DD-PBE0 on HSE06 geometries predicts that barium incorporated on the hafnium sublattice complexed with tungsten incorporated on the hafnium sublattice in monoclinic hafnium oxide (space group P2<sub>1</sub>/c) (charge -2, spin 1, about C1 symmetry, nucleus: Hf with 7 O at 2.04 to 2.24 Å, 3.35 Å from the atom with the most spin) has a net spin on the atom (in its Voronoi cell) of 0.006 electrons.

HSE gives scandium incorporated on the silicon sublattice complexed with antisite silicon on the carbon sublattice in 4H-silicon carbide (space group P6<sub>3</sub>mc) (4H polytype, charge 0, spin 1/2, on the quasi-cubic site of C and the quasi-cubic site of Si, about C3v symmetry, nucleus: Si with 3 Si at 2.17 to 2.18 Å and 1 Sc at 2.53 Å, part of the defect and with the most spin) a net spin on the atom (in its Voronoi cell) of 0.472 electrons, a net s spin on the atom (in its PAW sphere) of 0.019 electrons, a net p spin on the atom (in its PAW sphere) of 0.205 electrons and a net d spin on the atom (in its PAW sphere) of 0.002 electrons.

r2SCAN on HSE06 geometries gives substitutional gallium complexed with manganese at an interstitial site in silicon (charge 0, spin 2, about Cs symmetry, nucleus: Si with 4 Si at 2.36 to 2.42 Å and 1 Mn at 2.74 Å, 2.74 Å from the atom with the most spin) a net spin on the atom (in its Voronoi cell) of 0.024 electrons.

DD-PBE0 on HSE06 geometries predicts that manganese incorporated on the hafnium sublattice in ordered Hf<sub>0.5</sub>Zr<sub>0.5</sub>O<sub>2</sub> (space group Pc) (polar orthorhombic phase, Hf and Zr in alternate (001) planes, charge 0, spin 3/2, about C1 symmetry, nucleus: Mn with 6 O at 1.85 to 2.06 Å, part of the defect and with the most spin) has a net spin on the atom (in its Voronoi cell) of 3.028 electrons.

HSE gives sulfur incorporated on the silicon sublattice in zinc-blende Si<sub>0.5</sub>Ge<sub>0.5</sub> (an ordered alloy, charge +1, spin 1/2, about Td symmetry, nucleus: Ge with 3 Si at 2.39 Å and 1 S at 2.51 Å, with the most spin, mean of 4 alike) a net spin on the atom (in its Voronoi cell) of 0.121 electrons, a net s spin on the atom (in its PAW sphere) of 0.006 electrons and a net p spin on the atom (in its PAW sphere) of 0.057 electrons.

r2SCAN on HSE06 geometries gives chromium incorporated on the gallium sublattice in gallium phosphide (charge -2, spin 5/2, about Td symmetry, nucleus: P with 3 Ga at 2.31 Å and 1 Cr at 2.40 Å, 2.4 Å from the atom with the most spin, mean of 4 alike) a net spin on the atom (in its Voronoi cell) of 0.044 electrons.

DD-PBE0 on HSE06 geometries gives fluorine incorporated on the oxygen sublattice complexed with fluorine incorporated on the oxygen sublattice in hafnon (hafnium silicate) (charge +1, spin 1/2, about C2 symmetry, nucleus: Si with 2 O at 1.63 Å and 2 F at 1.79 Å, with the most spin) (remark: this charge is never the stable one) a net spin on the atom (in its Voronoi cell) of 0.564 electrons.

HSE predicts that Ir on Ti's site in rutile TiO2 (space group P42/mnm) (charge +1, spin 1, about D2h symmetry, nucleus: Ti with 6 O at 1.88 to 2.05 Å, 3.61 Å from the atom with the most spin, mean of 4 alike) has a net spin on the atom (in its Voronoi cell) of 0.004 electrons, a net p spin on the atom (in its PAW sphere) of 0.001 electrons and a net d spin on the atom (in its PAW sphere) of 0.002 electrons.